At the G0W0@ωB97X-D3(BJ)//ωB97X-D3(BJ) level, gaseous AlBr3(SMe2) (name: tribromo(dimethyl sulfide)aluminium) (remark: not checked against measurements) shows an ionization energy of occupied level 8, counted from the highest, degenerate levels grouped of 14.5 eV, an ionization energy of occupied level 9, counted from the highest, degenerate levels grouped of 15.7 eV, an ionization energy of occupied level 10, counted from the highest, degenerate levels grouped of 16.1 eV, an ionization energy of occupied level 11, counted from the highest, degenerate levels grouped of 16.6 eV, an ionization energy of occupied level 12, counted from the highest, degenerate levels grouped of 16.9 eV and an ionization energy of occupied level 13, counted from the highest, degenerate levels grouped of 21.2 eV. According to G0W0@ωB97X-D3(BJ)//ωB97X-D3(BJ), gaseous AsH2(NCO) (name: (isocyanato)arsine) (remark: not checked against measurements) has an ionization energy of occupied level 8, counted from the highest, degenerate levels grouped of 21.8 eV, an ionization energy of occupied level 9, counted from the highest, degenerate levels grouped of 28.9 eV and an ionization energy of occupied level 10, counted from the highest, degenerate levels grouped of 33.8 eV. At the G0W0@ωB97X-D3(BJ)//ωB97X-D3(BJ) level, gaseous ZnEt(NiPr2) (name: (diisopropylamido)(ethyl)zinc) (remark: not checked against measurements) shows an ionization energy of occupied level 8, counted from the highest, degenerate levels grouped of 12.6 eV, an ionization energy of occupied level 9, counted from the highest, degenerate levels grouped of 13.7 eV, an ionization energy of occupied level 10, counted from the highest, degenerate levels grouped of 14.0 eV, an ionization energy of occupied level 11, counted from the highest, degenerate levels grouped of 14.2 eV, an ionization energy of occupied level 12, counted from the highest, degenerate levels grouped of 14.3 eV and an ionization energy of occupied level 13, counted from the highest, degenerate levels grouped of 14.7 eV. According to G0W0@ωB97X-D3(BJ)//ωB97X-D3(BJ), gaseous SbF5 (name: antimony pentafluoride) (remark: not checked against measurements) has an ionization energy of occupied level 8, counted from the highest, degenerate levels grouped of 38.1 eV and an ionization energy of occupied level 9, counted from the highest, degenerate levels grouped of 38.9 eV. According to G0W0@ωB97X-D3(BJ)//ωB97X-D3(BJ), gaseous InMe2(SiH3) (name: dimethyl(silyl)indium) (remark: not checked against measurements) has an ionization energy of occupied level 8, counted from the highest, degenerate levels grouped of 24.0 eV and an ionization energy of occupied level 9, counted from the highest, degenerate levels grouped of 24.3 eV. At the G0W0@ωB97X-D3(BJ)//ωB97X-D3(BJ) level, gaseous GaH2Cl (name: chlorodihydridogallium) (remark: not checked against measurements) shows an ionization energy of occupied level 8, counted from the highest, degenerate levels grouped of 27.4 eV. According to G0W0@ωB97X-D3(BJ)//ωB97X-D3(BJ), gaseous AlBr3(PMe3) (name: tribromo(trimethylphosphine)aluminium) (remark: not checked against measurements) has an ionization energy of occupied level 8, counted from the highest, degenerate levels grouped of 15.4 eV, an ionization energy of occupied level 9, counted from the highest, degenerate levels grouped of 16.0 eV, an ionization energy of occupied level 10, counted from the highest, degenerate levels grouped of 16.5 eV, an ionization energy of occupied level 11, counted from the highest, degenerate levels grouped of 19.1 eV, an ionization energy of occupied level 12, counted from the highest, degenerate levels grouped of 23.2 eV and an ionization energy of occupied level 13, counted from the highest, degenerate levels grouped of 23.6 eV. According to G0W0@ωB97X-D3(BJ)//ωB97X-D3(BJ), gaseous SnF(NH2)3 (name: triamidofluorotin) (remark: not checked against measurements) has an ionization energy of occupied level 8, counted from the highest, degenerate levels grouped of 34.8 eV. At the G0W0@ωB97X-D3(BJ)//ωB97X-D3(BJ) level, gaseous In(MeCp) (name: (methylcyclopentadienyl)indium) (remark: not checked against measurements) shows an ionization energy of occupied level 8, counted from the highest, degenerate levels grouped of 14.5 eV, an ionization energy of occupied level 9, counted from the highest, degenerate levels grouped of 14.5 eV, an ionization energy of occupied level 10, counted from the highest, degenerate levels grouped of 16.4 eV, an ionization energy of occupied level 11, counted from the highest, degenerate levels grouped of 17.3 eV, an ionization energy of occupied level 12, counted from the highest, degenerate levels grouped of 17.8 eV and an ionization energy of occupied level 13, counted from the highest, degenerate levels grouped of 21.0 eV. At the G0W0@ωB97X-D3(BJ)//ωB97X-D3(BJ) level, gaseous As(SiH3)3 (name: tris(silyl)arsine) (remark: not checked against measurements) shows an ionization energy of occupied level 8, counted from the highest, degenerate levels grouped of 20.4 eV. According to G0W0@ωB97X-D3(BJ)//ωB97X-D3(BJ), gaseous AlH(NMe3) (name: hydrido(trimethylamine)aluminium) (remark: not checked against measurements) has an ionization energy of occupied level 8, counted from the highest, degenerate levels grouped of 17.4 eV, an ionization energy of occupied level 9, counted from the highest, degenerate levels grouped of 20.7 eV, an ionization energy of occupied level 10, counted from the highest, degenerate levels grouped of 23.8 eV and an ionization energy of occupied level 11, counted from the highest, degenerate levels grouped of 29.7 eV. At the G0W0@ωB97X-D3(BJ)//ωB97X-D3(BJ) level, gaseous SnCl3(OCH2CF3) (name: trichloro(2,2,2-trifluoroethoxo)tin) (remark: not checked against measurements) shows an ionization energy of occupied level 8, counted from the highest, degenerate levels grouped of 15.2 eV, an ionization energy of occupied level 9, counted from the highest, degenerate levels grouped of 15.7 eV, an ionization energy of occupied level 10, counted from the highest, degenerate levels grouped of 15.9 eV, an ionization energy of occupied level 11, counted from the highest, degenerate levels grouped of 16.4 eV, an ionization energy of occupied level 12, counted from the highest, degenerate levels grouped of 16.8 eV and an ionization energy of occupied level 13, counted from the highest, degenerate levels grouped of 17.2 eV. At the G0W0@ωB97X-D3(BJ)//ωB97X-D3(BJ) level, gaseous TeMeCl (name: chloro(methyl)tellurium) (remark: not checked against measurements) shows an ionization energy of occupied level 8, counted from the highest, degenerate levels grouped of 23.3 eV and an ionization energy of occupied level 9, counted from the highest, degenerate levels grouped of 25.1 eV. At the G0W0@ωB97X-D3(BJ)//ωB97X-D3(BJ) level, gaseous Te(OH)(OiPr) (name: hydroxo(isopropoxo)tellurium) (remark: not checked against measurements) shows an ionization energy of occupied level 8, counted from the highest, degenerate levels grouped of 13.5 eV, an ionization energy of occupied level 9, counted from the highest, degenerate levels grouped of 13.8 eV, an ionization energy of occupied level 10, counted from the highest, degenerate levels grouped of 15.0 eV, an ionization energy of occupied level 11, counted from the highest, degenerate levels grouped of 15.2 eV, an ionization energy of occupied level 12, counted from the highest, degenerate levels grouped of 15.8 eV and an ionization energy of occupied level 13, counted from the highest, degenerate levels grouped of 16.8 eV. At the G0W0@ωB97X-D3(BJ)//ωB97X-D3(BJ) level, gaseous AlH2(SiMe3) (name: dihydrido(trimethylsilyl)aluminium) (remark: not checked against measurements) shows an ionization energy of occupied level 8, counted from the highest, degenerate levels grouped of 14.4 eV, an ionization energy of occupied level 9, counted from the highest, degenerate levels grouped of 14.7 eV, an ionization energy of occupied level 10, counted from the highest, degenerate levels grouped of 15.8 eV, an ionization energy of occupied level 11, counted from the highest, degenerate levels grouped of 22.0 eV and an ionization energy of occupied level 12, counted from the highest, degenerate levels grouped of 22.9 eV. At the G0W0@ωB97X-D3(BJ)//ωB97X-D3(BJ) level, gaseous InCl(AsH3) (name: (arsine)chloroindium) (remark: not checked against measurements) shows an ionization energy of occupied level 8, counted from the highest, degenerate levels grouped of 20.9 eV, an ionization energy of occupied level 9, counted from the highest, degenerate levels grouped of 23.2 eV, an ionization energy of occupied level 10, counted from the highest, degenerate levels grouped of 24.3 eV and an ionization energy of occupied level 11, counted from the highest, degenerate levels grouped of 24.6 eV.